Simulation summary

crystal; system; functional; remark; result
EtSH adsorbed on α-cristobalite SiO2(101) with 4.9 F per nm²; coverage 0.61 per nm², intact; r2SCAN+rVV10; -; "net Bader charge on the adsorbate 0.04 e; vacuum level shift on adsorption -0.26 eV"
the reaction N2H4* → NH2NH* + H* on Mo(110) precovered with 3.6 Br per nm²; 1.12 nm² cell; rev-vdW-DF2; "this method missed its lab check on clean surfaces' barriers; any barrier to entering the layer is left out"; energy of the transition state relative to the gas-phase reactant -1.12 eV
wurtzite-type GaN with zinc substituted on 8.33% and silicon on 8.33% of the cation sites; (0001) film at +2% biaxial strain, one quasi-random Ga40Zn4Si4N48 cell; GGA-PBEsol; not checked against measurements; electromechanical coupling kt² 2.6 %
low-density a-InGaZnO4 model with ρ = 5.53 g·cm⁻³; "O atom (bonded to 3 In and 1 Zn; 3.53 Å from the defect) at an O vacancy holding two H (charge 0; as two H on metals; the missing O was bonded to 4 In; nearest metals In at 2.1 Å, In at 2.3 Å, In at 2.3 Å, In at 2.5 Å and Zn at 3.5 Å)"; r2SCAN meta-GGA; "not checked against measurements; a learned potential made the glass; the structure isn't a minimum in HSE06; with the core hole its sign may differ"; "initial-state O 1s binding-energy shift (relative to its element's mean in the defect-free film) 0.29 eV; initial-state O 1s binding-energy shift (relative to the same atom without the defect) -0.01 eV"
a free-standing (001) film of 6 cation layers cut from polar orthorhombic (Pca21) HfO2; polar axis c, at +1.5% biaxial strain, with 1 × (OH⁻ added on the positive face and H⁺ added on the negative face) per 27 Å² cell; r2SCAN+rVV10; "not checked against measurements; sensitive to the arrangement of H; the k-mesh can miss a band edge"; "ionisation energy (polarization's positive face) 6.66 eV; ionisation energy (polarization's negative face) 6.37 eV; electron affinity (polarization's positive face) 2.66 eV; electron affinity (polarization's negative face) 2.37 eV; calculated band gap (counting any surface states) 4.00 eV"
O3(ad) → O2(ad) + O(ad) on Cp/Ru(0001) (Cp precoverage 1.3 × 10¹⁴ cm⁻²); 1.59 nm² cell; RPBE//rev-vdW-DF2; "an adsorbed state may be short-lived; it may split as it lands; no saddle, as the path falls straight to the products; a reactant or product has no intact minimum; further bonds break past the saddle"; energy of the proposed path's top above the separately adsorbed products 3.02 eV
amorphous Al2O3 with 7.2 OH/nm²; "tetrakis(dimethylamido)hafnium adsorbed on a full inhibitor layer of aniline (bound by aniline + OH* → C6H6N* + H2O; 4.5 per nm²), 1.11 nm² cell, gas at 10 Pa"; transition-state theory on HSE06-D3(BJ)//r2SCAN+rVV10; "not checked against measurements; one patch of a glass that a learned potential made; the slab has a lower form; with estimated vibrations"; log10 of the equilibrium fractional coverage by the intact molecule, ignoring reactions (250 °C) -8.8
amorphous multicomponent oxide with In, Ga and Zn cations in a mole ratio of 2:1:2; "O atom (bonded to 2 In and 2 Zn; 3.20 Å from the defect) at an O vacancy holding two H (charge 0; as two H on metals; the missing O was bonded to 2 In and 2 Zn; nearest metals In at 2.2 Å, In at 2.2 Å, Zn at 2.6 Å, Zn at 3.1 Å and In at 3.7 Å)"; r2SCAN meta-GGA; "not checked against measurements; a learned potential made the glass; with the core hole its sign may differ"; "initial-state O 1s binding-energy shift (relative to its element's mean in the defect-free film) 0.35 eV; initial-state O 1s binding-energy shift (relative to the same atom without the defect) 0.29 eV"